First-principles data

## amorphous SiO2 with 4.1 OH per nm², reaction O-H* + SiH3(NSi2H6) → O-SiH2(NSi2H6)* + H2 (first ligand exchange), 1.45 nm² cell
transition-state theory on ωB97M-V//r2SCAN+rVV10 with a CCSD(T) cluster correction results
remark: r2SCAN+rVV10 missed its lab check on barriers; one patch of a glass that a learned potential made
base-10 logarithm of the rate constant (s⁻¹) at 300 °C, with the adsorbed state as the initial state: -2.8
base-10 logarithm of the rate constant (s⁻¹) at 400 °C, with the adsorbed state as the initial state: -0.7

## gas-phase electron-impact dissociative ionization CuO + e⁻ → O⁺ + Cu + 2e⁻
CCSD(T)//ωB97X-D3(BJ) results
remark: not checked against measurements
thermochemical reaction threshold ΔE(0 K): 16.34 eV

## Br + Ba system (two neutral atoms in free space), lowest electronic state found, relative to the separate atoms
scalar-relativistic PBE0 results
remark: not checked against measurements
interaction energy at a separation of 1.3 Å: 80.87 eV
interaction energy at a separation of 1.4 Å: 56.51 eV
interaction energy at a separation of 1.5 Å: 39.17 eV
interaction energy at a separation of 1.6 Å: 26.56 eV
interaction energy at a separation of 1.8 Å: 11.11 eV
interaction energy at a separation of 2 Å: 3.057 eV

## gaseous SiI(CH3)3
PBE0-D3(BJ) results
total dipole moment: 2.59 D
highest occupied molecular orbital energy: -7.28 eV
calculated HOMO/LUMO gap, ΔE(H-L): 6.92 eV
ZPVE: 293.5 kJ mol⁻¹
standard-state entropy at 298 K: 381 J/(mol K)

## aluminum nitride (AlN) in No. 186, primary knock-on aluminum atom, wurtzite structure, bonded to 4 N, 192-atom cell at 0 K, kicked along [-0.51 0.89 -0.38 -1], 42° from pointing at a bonded neighbour, on a line that passes 0.5 Å from the N atom 4.3 Å ahead, one trajectory after a recoil of 51.4 eV
HSE06 on r2SCAN geometries results
remark: not checked against measurements
stored energy of the relaxed damage: 11.54 eV

## electron-impact cracking of W(CO)2(N2) gas to W(CO)2⁺ + N2 + 2e⁻
B2GP-PLYP-D3(BJ)//ωB97X-D3(BJ) results
remark: not checked against measurements; a ground state's spin is unsure
thermochemical reaction threshold ΔE(0 K): 9.08 eV

## HfO2 in Pca21, Bi on Hf's site
DD-RSH-CAM results
remark: spin-orbit coupling matters here, and is left out; this method missed its lab check
charge-state transition level (+/-) referenced to the VBM: 2.74 eV
charge-state transition level (+/-) under the CBM: 4.36 eV

## amorphous Ga-Zn oxide (Ga:Zn = 1:2), Zn atom (bonded to 4 O at 1.85 to 2.27 Å), defect-free, quenched sample 1
HSE06 on r2SCAN geometries results
remark: such values missed their lab check; a learned potential made the glass
C_Q(⁶⁷Zn): -36.8 MHz

## dissociation of adsorbed CH3CN into CH2CN* and H* on Si-terminated CoSi2(111)
r2SCAN+rVV10//rev-vdW-DF2 results
remark: not checked against measurements
reaction energy at infinite separation of the adsorbed species: 0.37 eV

## dissociation of adsorbed NCHCHN into adsorbed CHCHN and N on the Al/Ni-terminated NiAl(110) surface
rev-vdW-DF2 results
breaking N-C bond distance at the TS: 2.13 Å
transition-state imaginary-mode wavenumber with immobile slab atoms, sign dropped: 356 1/cm
q_ads(TS), net Bader charge: -3.21 e
ZPE correction to the forward barrier: -0.08 eV

## dissociation of adsorbed CH3CH(CH3)O into CH3CHCH3* and O* on Al-terminated Al3Ti(110)
harmonic transition-state theory on optB88-vdW//rev-vdW-DF2 results
remark: the same calculation in rev-vdW-DF2 missed its lab check on barriers; the barrier may be too low, as DFT didn't follow the whole path
log10 kf(200 °C) in s⁻¹: 7.4
log10 kf(300 °C) in s⁻¹: 8.5
log10 kf(400 °C) in s⁻¹: 9.3
log10 of the reverse reaction rate per site in s⁻¹ at unit coverages and 300 °C: 0.9

## underdense amorphous InGaZnO4 of density 4.75 g/cm³, O atom (bonded to 2 Ga and 1 Zn; 2.78 Å from the defect) at interstitial H (charge +1; as a hydroxyl; nearest metals Zn at 2.4 Å, Ga at 2.5 Å, Ga at 2.6 Å, In at 2.8 Å and In at 3.0 Å)
LAK on r2SCAN geometries results
remark: such values missed their lab check; a learned potential made the glass; includes a lasting rearrangement of the glass
¹⁷O quadrupole coupling constant (C_Q): 4.96 MHz

## Al in Fm-3m, F-H pair (F off-centre on a vacant Al site and interstitial H), 108-site supercell
RPBE on rescaled r2SCAN geometries results
remark: not checked against measurements; takes r2SCAN's k-mesh correction, which is too large for this functional; may include binding to the vacancy beside F; the interaction reaches far, so further shells and periodic images may matter; only an order of magnitude, with no vibrational entropy
log₁₀ K_pair at 100 °C (dilute-limit equilibrium ratio of pair concentration to the product of isolated-solute concentrations, all per host atom): 5.3
log₁₀ K_pair at 400 °C (dilute-limit equilibrium ratio of pair concentration to the product of isolated-solute concentrations, all per host atom): 3.1

## an O vacancy near the interface of amorphous HfO2 on amorphous Al2O3, 1.7 Å into the amorphous HfO2 from interface 2, at a site bonded to 1 Al + 2 Hf
DFT-HSE06 results
remark: one site in one model
net spin moment of the cell at charge 0: 0.00 μ_B
min. Al-Hf distance across vacancy (charge state 0): 3.03 Å

## hexagonal gallium nitride, Ti interstitial, charge +2, spin 1, about C3v symmetry, nucleus: Ga with 4 N at 1.94 to 1.98 Å, 3.79 Å from the atom with the most spin, mean of 3 alike
r2SCAN on HSE06 geometries results
remark: the isotropic part lacks core polarization; in a test radical the isotropic part was over 25% off the all-electron value
⁶⁹Ga isotropic hyperfine coupling: 12.3 MHz
dipolar hyperfine coupling T(⁶⁹Ga) (A∥ = A_iso + 2T): 0.41 MHz

## Mo(110) slab with an adatom, reaction Mo* + HCOOH(g) → Mo(HCOO)(g) + 0.5 H2(g) at the added Mo atom (originally bonded to 4 Mo), 1.75 nm² cell
rev-vdW-DF2//r2SCAN+rVV10 results
remark: not checked against measurements
energy change of the overall reaction per etched atom: 4.73 eV

## bare cubic TaN(100), distorted, surface Ta atom (bonded to 5 N, and to O of the adsorbate; 0.5 Å below the adsorbate-free surface's top heavy atom; one of 2 alike) beside reacted H2O2 (split into 2 × OH (on Ta)), coverage 0.65 per nm²
r2SCAN ΔSCF on r2SCAN+rVV10 geometries results
remark: its lab check passed, but had no case like this; the thin slab distorts; the surface is metastable, as it has a lower form; the slab is probably too thin, so it may be 0.4 eV off; other products may be lower
tantalum 4f7/2 core-electron binding energy shift (ΔCEBE) from the same level in the substrate: 0.17 eV
Ta 4f7/2 CLS in the initial-state approximation, relative to the substrate peak: -0.06 eV
final-state (screening) contribution to the Ta 4f7/2 binding energy shift from the substrate line: 0.23 eV

## unsupported 2-cation-layer (111) slab cleaved from ferroelectric o-ZrO2 (Pca21), polar axis c, in-plane lattice relaxed, with areas as cut, bare, faces named by its polarization as cut
PBEsol on r2SCAN+rVV10 geometries results
remark: not checked against measurements
bulk energy difference ΔE, parent phase minus monoclinic (P21/c) phase: 52.3 meV per cation

## filled skutterudite LaOs4Sb12, r2SCAN structure
LAK + Boltzmann transport with a constant mean free path results
remark: the same calculation in r2SCAN missed its lab check
initial slope dρ_H/dB of the ordinary Hall resistivity at 295 K (negative if electron-like): 24.5 ×10⁻¹⁰ m³/C

## H interstitial in 3:1:1 (In:Ga:Zn) amorphous In-Ga-Zn oxide, mean over sites
DFT-r2SCAN results
remark: a learned potential made the glass; not checked against measurements; some of its traps are shallow in r2SCAN, and may ionise in a larger cell
ΔE(hydride → OH beside 2 trapped e⁻, q = -1): -0.40 eV

## aqueous conversion of [Ni(NO3)3(H2O)3]⁻ (octahedral, triplet, ligand bound by 3 O) to [Ni(NO3)3(H2O)]⁻ (octahedral, triplet, ligand bound by 5 O), balanced by liquid water; ligand, in any protonation state: nitrate
PBE0-D3(BJ)/SMD//B3LYP-D4 with no outer waters results
remark: not checked against measurements
ΔG⦵ at 25 °C: 7.6 kJ mol⁻¹

## F adsorbed on clean Cu(111), coverage 13.7 nm⁻², reaction F(g) → F(surface), 0.66 nm² cell
rev-vdW-DF2//r2SCAN+rVV10 results
remark: r2SCAN+rVV10 missed its lab check; a rebuilt layer, which a real surface needn't reach
mean ΔE_rxn from zero up to this coverage: -3.77 eV

## Ge-H scission by HF (aq., Ge(SiH3)(OH)2-H cluster for SiGe), 3 further explicit waters, etchant at 1 mol/L, direct path with no adduct
ωB97M-V/SMD//B3LYP-D4 results
remark: this method missed its lab check; the change with temperature is unreliable; a lower path may exist; ωB97M-V's barriers for Ge and SiGe are far above those from measured etch rates
free energy of activation ΔG_act (80 °C, max. rise from reactants or any prior minimum): 125.6 kJ mol⁻¹
lg(k/s⁻¹) per bond from Eyring theory at 80 °C and c(etchant) = 1 mol/L: -5.7

## SiCl3 adsorbed on Si-terminated ZrSi2(021) (axes c < a < b)
rev-vdW-DF2 results
net charge of the adsorbed species by Bader analysis: -0.49 e
Δφ on adsorption at 0.92 nm² per adsorbate: 0.02 eV
top harmonic vibrational frequency of the adsorbed species: 534 1/cm

## bare Co(0001) slab, surface Co atom (bonded to 9 Co, and to Cl of the adsorbate; 0.1 Å above the adsorbate-free surface's top heavy atom; one of 2 alike) beside intact adsorbed MoO2Cl2, coverage 1.19 per nm²
RPBE ΔSCF on r2SCAN+rVV10 geometries results
remark: its lab check passed, but had no case like this; partly dissociated, with a bond stretched by over 18%; its calibration, in a metal, may not carry over; at best metastable, as a reacted form is lower; about the mean of a spin-split line
binding energy Eb of the cobalt 2p3/2 level with respect to the Fermi energy after calibration to one experimental line: 778.08 eV

## tantalum (Ta) in No. 229, O interstitial migration, path: the lowest for long-range travel
RPBE results
migration barrier: 0.90 eV

## the reaction SiCl* + H* → HCl* + Si* on Ir(111)
rev-vdW-DF2 results
remark: not checked against measurements
reaction energy at infinite separation of the adsorbed species: 1.68 eV

## interstitial Ge in amorphous Ta36Si14N50, relaxed from the largest voids, mean over sites
DFT-r2SCAN results
remark: a learned potential made the glass
Bader partial charge of germanium at rest, not at the saddle point: 0.24 e
Bader volume of Ge at its equilibrium site: 16.4 Å³
on-site magnetic moment of germanium in its relaxed configuration: 0.0 μ_B
dNN of Ge at its relaxed site: 1.96 Å

## S adsorbed on Rh(111), 1.8 S atoms/nm², most stable site
rev-vdW-DF2 results
z(S) − z(top atoms of clean surface): 1.68 Å
d_min(S–Rh): 2.26 Å
net charge on sulfur (Bader partitioning): -0.22 e

## diffusion of the pair of substitutional As and a vacancy on Si sites along the Σ13 (510)[001] symmetric tilt grain boundary in diamond-cubic Si, charge 0
DFT-HSE06 results
remark: not checked against measurements; a lower path may exist
migration barrier Em, [1-50] direction: 2.68 eV
excess migration barrier over bulk for the easiest direction: 1.51 eV
migration barrier in the easiest direction minus the bulk's, plus the segregation energy: 0.07 eV

## 5-atom tungsten nucleus on the clean ZrN(100) surface, unreacted with the surface
RPBE results
remark: the same calculation in r2SCAN+rVV10 missed its lab check; the program warned about an electronic state
energy of the heaped or upright form less the flat-lying form: -1.25 eV

## bare wz-ZnO(10-10), reaction ZnCl2(CH3CN)* + 2 H* (on O) → Zn vacancy holding 2 H + ZnCl2(CH3CN)(g) at a top Zn atom (originally bonded to 3 O), 1.34 nm² cell
RPBE//r2SCAN+rVV10 results
remark: not checked against measurements; a state may be metastable
etch product desorption energy: 1.51 eV